Computed values

With PBEsol, we obtain for BaIn5 (space group P6/mmm) a density of 6.987 g/cm³, a mean distance to the nearest neighbour of 3.153 Å, a lattice constant a of 5.157 Å, a lattice constant c of 7.342 Å and a mean distance from the In site to its first shell of neighbours of 3.229 Å. Calculations on CoCu4Sn (space group #216) with PBEsol (remark: not the ground state) yield a density of 9.273 g/cm³, a mean distance to the nearest neighbour of 2.520 Å, a lattice constant a of 6.763 Å and a mean distance from the Co site to its 16 nearest neighbours of 2.834 Å. Calculations on Zr4ZnC2Sb (space group #187) with PBEsol yield a density of 7.031 g/cm³, a mean distance to the nearest neighbour of 2.466 Å, a lattice constant a of 3.340 Å, a lattice constant c of 14.09 Å and a mean distance from the Zn site to its 12 nearest neighbours of 3.148 Å. Calculations on Sr6SnSiNF (space group F-43m) with HSE06 yield a density of 4.249 g/cm³, a mean distance to the nearest neighbour of 2.747 Å, a lattice constant a of 10.33 Å and a mean distance from the Si site to its 12 nearest neighbours of 3.654 Å. With r2SCAN+rVV10, we obtain for ordered SnCdS0.5TeSe0.5 (space group #6) a density of 6.286 g/cm³, a mean distance to the nearest neighbour of 2.796 Å, a lattice constant a of 4.301 Å, a lattice constant b of 4.219 Å, a lattice constant c of 12.06 Å and a β of the conventional cell of 91.21 °. Calculations on Si2Te5 (space group #12) with r2SCAN yield a density of 4.963 g/cm³, a mean distance to the nearest neighbour of 2.639 Å, a lattice constant a of 13.26 Å, a lattice constant b of 4.760 Å, a lattice constant c of 8.902 Å and a β of the conventional cell of 124.2 °. With r2SCAN, we obtain for BaPd4O8 (space group #166) a density of 5.501 g/cm³, a mean distance to the nearest neighbour of 2.095 Å, a lattice constant a of 6.209 Å and a mean distance from the Pd site to its 6 nearest neighbours of 2.058 Å. With r2SCAN, we obtain for BaCaAuAg (space group F-43m) a density of 6.965 g/cm³, a mean distance to the nearest neighbour of 3.342 Å, a lattice constant a of 7.719 Å and a mean distance from the Ba site to its 8 nearest neighbours of 3.342 Å.